* YbBr3 [R-3, #148]: HSE06 largest unsigned sphere-projected magnetic moment among ytterbium sites 0.97 Bohr magnetons